* hexagonal gallium nitride, fluorine–germanium defect pair (F_N–Ge_Ga), N↑ − N↓ equivalent to 0 μB at q = +3 and 1 μB at q = +2: HISS + one-dimensional multiphonon theory with HSE06 coupling (remark: one charge is never the lowest (negative U); the pair isn't bound at some charges; one vibration describes it poorly; the carrier changes its orbital on the way; from an extrapolated curve; near or past the s-wave limit, so it only shows fast capture; such values missed their lab check badly, and real capture can be far faster) σ_n (direct multiphonon, 300 K, q = +3) 4.2e-12 cm²
* wurtzite BeO in P63mc, B on Be's site, net spin 0 μB at charge +1 and 1 μB at charge 0: HISS + one-dimensional multiphonon theory with HSE06 coupling (remark: one charge is never the lowest (negative U); one vibration describes it poorly; from an extrapolated curve; other routes probably dominate; such values missed their lab check badly, and real capture can be far faster) σ_n (direct multiphonon, 300 K, q = +1) 9.3e-18 cm²
* beta-gallium oxide, nitrogen–vacancy defect pair (N_O–V_Ga), Ga site with 4 O neighbours at a mean 1.84 Å and O site with 3 Ga neighbours at a mean 1.87 Å, magnetic moment 2 μ_B at q = 0 and 1 μ_B at q = -1: DD-r2SCAN + one-dimensional multiphonon theory with HSE06 coupling (remark: one charge is never the lowest (negative U); such values missed their lab check badly, and real capture can be far faster) σ_n (direct multiphonon, 300 K, q = 0) 1.2e-15 cm²
* anatase titanium dioxide in I4_1/amd, tetragonal, chromium on the titanium site, N↑ − N↓ equivalent to 2 μB at q = 0 and 3 μB at q = -1: HISS + one-dimensional multiphonon theory with HSE06 coupling (remark: the carrier changes its orbital on the way; other routes probably dominate; such values missed their lab check badly, and real capture can be far faster) σ_n (direct multiphonon, 300 K, q = 0) 1.4e-21 cm²
* theta-alumina in C2/m, monoclinic, oxygen-site vacancy, O site, CN = 3 (Al), d_avg = 1.83 Å, M = 1 μB (q = +1), 0 μB (q = 0), metastable at q = 0: r2SCAN + one-dimensional multiphonon theory with HSE06 coupling (remark: one charge is never the lowest (negative U); other routes probably dominate; such values missed their lab check badly, and real capture can be far faster) σ_n (direct multiphonon, 300 K, q = +1) 2.3e-16 cm²
* wurtzite zinc oxide in P6_3mc, hexagonal, copper–vacancy defect pair (Cu_Zn–V_Zn), N↑ − N↓ equivalent to 3 μB at q = 0 and 2 μB at q = -1: r2SCAN + one-dimensional multiphonon theory with HSE06 coupling (remark: such values missed their lab check badly, and real capture can be far faster) σ_n (direct multiphonon, 300 K, q = 0) 2.2e-20 cm²
* diamond-cubic germanium in Fd-3m, cubic, phosphorus–phosphorus defect pair (P_Ge–P_Ge), N↑ − N↓ equivalent to 1 μB at q = +1 and 0 μB at q = 0: HISS + one-dimensional multiphonon theory with HSE06 coupling (remark: the pair isn't bound at some charges; from an extrapolated curve; other routes probably dominate; such values missed their lab check badly, and real capture can be far faster) σ_n (direct multiphonon, 300 K, q = +1) 1.5e-15 cm²
* c-indium oxide, silver on the indium site, at the In site with 6 O neighbors (average distance 2.18 Å), spin moment 0 μB in the +2 charge state and 1 μB in the +1 charge state: r2SCAN + one-dimensional multiphonon theory with HSE06 coupling (remark: the carrier changes its orbital on the way; the host also self-traps holes; the repulsion is overstated; such values missed their lab check badly, and real capture can be far faster) direct non-radiative multiphonon capture cross-section for holes at 300 K, defect initially in charge state +1 1.3e-23 cm²
* quartz (silica) in P3_221, trigonal, magnesium–vacancy defect pair (Mg_Si–V_O), net spin moment: 0 μB for charge 0, 1 μB for charge -1, metastable defect configuration for charge 0: HISS + one-dimensional multiphonon theory with HSE06 coupling (remark: it has rearranged away from the named sites; one vibration describes it poorly; from an extrapolated curve; depends on where the coupling is taken; such values missed their lab check badly, and real capture can be far faster) σ_n (direct multiphonon, 300 K, q = 0) 8.4e-15 cm²
* 4H-SiC in P63mc, P on Si's site next to a vacancy of C, on the hexagonal site of Si and the quasi-cubic site of C, net spin 1 μB at charge 0 and 0 μB at charge -1: HSE06 + one-dimensional multiphonon theory (remark: such values missed their lab check badly, and real capture can be far faster) σ_n (direct multiphonon, 300 K, q = 0) 3.8e-15 cm², σ_n (direct multiphonon, 150 K, q = 0) 4.6e-15 cm², σ_n (direct multiphonon, 450 K, q = 0) 3.5e-15 cm², electron capture coefficient C_n at 300 K by direct multiphonon capture, initial charge state 0 7.5e-08 cm³/s, activation energy of the electron capture cross-section near 300 K, charge state 0 -0.01 eV
* monoclinic HfO2 in P21/c, Sn on Hf's site next to interstitial H, net spin 1 μB at charge 0 and 0 μB at charge -1, in a metastable form at charge 0: HSE06 + one-dimensional multiphonon theory (remark: one charge is never the lowest (negative U); it has rearranged away from the named sites; one vibration describes it poorly; such values missed their lab check badly, and real capture can be far faster) σ_n (direct multiphonon, 300 K, q = 0) 7e-18 cm², σ_n (direct multiphonon, 150 K, q = 0) 2e-18 cm², σ_n (direct multiphonon, 450 K, q = 0) 2.3e-17 cm², electron capture coefficient C_n at 300 K by direct multiphonon capture, initial charge state 0 6.6e-11 cm³/s, activation energy of the electron capture cross-section near 300 K, charge state 0 0.07 eV
* cubic gallium phosphide, arsenic on the gallium site, N↑ − N↓ equivalent to 0 μB at q = +2 and 1 μB at q = +1: DD-r2SCAN + one-dimensional multiphonon theory with HSE06 coupling (remark: the same atoms are lower as another defect; other routes probably dominate; depends on where the coupling is taken; such values missed their lab check badly, and real capture can be far faster) direct non-radiative multiphonon capture cross-section for holes at 300 K, defect initially in charge state +1 3.3e-21 cm²